Simulation summary

HSE06 (relaxed in HSE06) run on H at an interstitial site in amorphous In-Y oxide (In:Y = 5:1 at. ratio), mean across sites (remark: a learned potential made the glass; not checked against measurements; some of its traps are shallow in r2SCAN, and may ionise in a larger cell) finished: energy of a hydroxyl group with two neighbouring trapped electrons, referenced to the hydride (net charge -1) = -0.45 eV
HISS run on H at an interstitial site in amorphous Sn-Zn oxide (Sn:Zn = 1:2 at. ratio), mean across sites (remark: a learned potential made the glass; not checked against measurements; some of its traps are shallow in r2SCAN, and may ionise in a larger cell) finished: energy of a hydroxyl group with two neighbouring trapped electrons, referenced to the hydride (net charge -1) = -0.60 eV